Simulation summary

Within DFT (r2SCAN), CuAgSb (I4/mmm) is found to have a minimum Cu–Ag interatomic distance of 2.71 Å and a minimum Cu–Sb interatomic distance of 2.74 Å. K$_{2}$VI$_{5}$ (C2) was studied in r2SCAN+U+rVV10, where its minimum V–I interatomic distance equals 2.62 Å and its minimum K–I interatomic distance equals 3.46 Å. TaWB2 (Amm2) was studied in DFT (r2SCAN), where its smallest boron–boron separation d$_{min}$ equals 1.87 Å, its minimum W–B interatomic distance equals 2.35 Å and its minimum Ta–B interatomic distance equals 2.36 Å. CaMn2C2 (Fddd) was studied in DFT (r2SCAN), where its minimum Mn–C interatomic distance equals 1.95 Å and its minimum Ca–C interatomic distance equals 2.69 Å. PdSi$_{3}$As$_{2}$ (P1) was studied in DFT (r2SCAN), where its minimum Si–As interatomic distance equals 2.34 Å, its minimum Pd–Si interatomic distance equals 2.36 Å and its smallest silicon–silicon separation d$_{min}$ equals 2.40 Å. C$_{18}$H$_{18}$N$_{4}$O$_{6}$ (P1) was studied in r2SCAN+rVV10, where its minimum H–O interatomic distance equals 0.98 Å, its minimum H–N interatomic distance equals 1.02 Å, its minimum C–H interatomic distance equals 1.08 Å, its minimum C–O interatomic distance equals 1.23 Å, its minimum O–N interatomic distance equals 1.23 Å and its minimum C–N interatomic distance equals 1.28 Å. C6H5BrN2O (P21/c) was studied in r2SCAN+rVV10, where its minimum H–N interatomic distance equals 1.02 Å, its minimum C–H interatomic distance equals 1.08 Å, its minimum C–O interatomic distance equals 1.24 Å, its minimum C–N interatomic distance equals 1.31 Å and its minimum C–Br interatomic distance equals 1.92 Å. Within r2SCAN+rVV10, HgTlPbAs (P3m1) is found to have a minimum Pb–As interatomic distance of 2.81 Å, a minimum Tl–As interatomic distance of 3.03 Å and a minimum Hg–Pb interatomic distance of 3.11 Å. TeSe$_{2}$ (P2$_{1}$) was studied in r2SCAN+rVV10, where its smallest selenium–selenium separation d$_{min}$ equals 2.40 Å and its minimum Te–Se interatomic distance equals 2.61 Å. Tl4MgU3Te8 (R-3m) was studied in r2SCAN+rVV10, where its minimum Mg–Te interatomic distance equals 3.04 Å, its minimum U–Te interatomic distance equals 3.12 Å and its minimum Tl–Te interatomic distance equals 3.41 Å. Within DFT (r2SCAN), orthorhombic UFe2B6 (Immm) is found to have a smallest boron–boron separation d$_{min}$ of 1.72 Å, a minimum Fe–B interatomic distance of 2.05 Å and a minimum U–B interatomic distance of 2.71 Å. Within r2SCAN+U+rVV10, RbCoFe$_{2}$Br$_{8}$ (P1) is found to have a minimum Fe–Br interatomic distance of 2.33 Å, a minimum Co–Br interatomic distance of 2.50 Å and a minimum Rb–Br interatomic distance of 3.39 Å. Within DFT (r2SCAN), LaPd$_{2}$Au (Pmma) is found to have a smallest palladium–palladium separation d$_{min}$ of 2.70 Å, a minimum Pd–Au interatomic distance of 2.76 Å and a minimum La–Pd interatomic distance of 2.92 Å. Ti$_{5}$GaSb$_{3}$ (P6$_{3}$/mcm) was studied in DFT (r2SCAN), where its minimum Ti–Ga interatomic distance equals 2.60 Å, its smallest titanium–titanium separation d$_{min}$ equals 2.75 Å and its minimum Ti–Sb interatomic distance equals 2.81 Å. Within DFT (r2SCAN), Ba3Ag (Immm) is found to have a minimum Ba–Ag interatomic distance of 3.37 Å. LiNpF$_{5}$ (C2/c) was studied in DFT (r2SCAN), where its minimum Li–F interatomic distance equals 1.85 Å and its minimum Np–F interatomic distance equals 2.13 Å. Within DFT (r2SCAN), La$_{3}$NiPt$_{2}$ZnSn$_{2}$ (Amm2) is found to have a minimum Ni–Sn interatomic distance of 2.69 Å, a minimum Ni–Zn interatomic distance of 2.71 Å, a minimum Pt–Zn interatomic distance of 2.95 Å and a minimum La–Pt interatomic distance of 3.04 Å. Within DFT (r2SCAN), YFeCo3B (P6/mmm) is found to have a minimum Co–B interatomic distance of 2.06 Å, a minimum Fe–Co interatomic distance of 2.44 Å, a minimum Y–Co interatomic distance of 2.92 Å and a minimum Y–Fe interatomic distance of 2.92 Å. BaSrCa2 (Cmcm) was studied in DFT (r2SCAN), where its minimum Sr–Ca interatomic distance equals 4.10 Å and its minimum Ba–Ca interatomic distance equals 4.14 Å. Ba$_{3}$Ge$_{2}$As$_{4}$ (C2/c) was studied in r2SCAN+rVV10, where its minimum Ge–As interatomic distance equals 2.42 Å and its minimum Ba–As interatomic distance equals 3.27 Å. W2Rh3Zn (P4/mmm) was studied in DFT (r2SCAN), where its minimum Rh–Zn interatomic distance equals 2.63 Å and its minimum W–Rh interatomic distance equals 2.68 Å. La3Ru (Pnma) was studied in DFT (r2SCAN), where its minimum La–Ru interatomic distance equals 2.50 Å. Within DFT (r2SCAN), Ni$_{3}$CuZn$_{4}$ (I4/mmm) is found to have a minimum Ni–Zn interatomic distance of 2.48 Å and a minimum Cu–Zn interatomic distance of 2.54 Å. Within r2SCAN+U, Ba$_{2}$PuO$_{5}$(OH) (P1) is found to have a minimum O–H interatomic distance of 0.97 Å, a minimum Pu–O interatomic distance of 1.90 Å and a minimum Ba–O interatomic distance of 2.61 Å. KI4Br (P-1) was studied in r2SCAN+rVV10, where its smallest iodine–iodine separation d$_{min}$ equals 2.80 Å, its minimum I–Br interatomic distance equals 2.84 Å and its minimum K–Br interatomic distance equals 3.24 Å. Within r2SCAN+rVV10, In$_{3}$Te (Imma) is found to have a minimum In–Te interatomic distance of 2.98 Å and a smallest indium–indium separation d$_{min}$ of 3.04 Å. Within r2SCAN+rVV10, La2Ni2Te (P-6m2) is found to have a smallest nickel–nickel separation d$_{min}$ of 2.40 Å, a minimum La–Ni interatomic distance of 3.06 Å and a minimum La–Te interatomic distance of 3.31 Å. Within DFT (r2SCAN), ScMo$_{13}$P$_{9}$ (P-6m2) is found to have a minimum Mo–P interatomic distance of 2.38 Å and a minimum Sc–P interatomic distance of 2.84 Å. Within DFT (r2SCAN), Na$_{2}$Mo$_{2}$O$_{7}$ (P-1) is found to have a minimum Mo–O interatomic distance of 1.73 Å and a minimum Na–O interatomic distance of 2.26 Å. CsRbKI$_{3}$ (P2$_{1}$/m) was studied in r2SCAN+rVV10, where its minimum K–I interatomic distance equals 3.42 Å, its minimum Rb–I interatomic distance equals 3.63 Å and its minimum Cs–I interatomic distance equals 3.87 Å. Ac$_{2}$CuRuO$_{6}$ (I4/m) was studied in r2SCAN+U, where its minimum Ru–O interatomic distance equals 1.94 Å, its minimum Cu–O interatomic distance equals 2.02 Å and its minimum Ac–O interatomic distance equals 2.59 Å. V$_{4}$RuIr$_{5}$ (P4/mmm) was studied in DFT (r2SCAN), where its minimum V–Ir interatomic distance equals 2.65 Å and its minimum Ru–Ir interatomic distance equals 2.70 Å.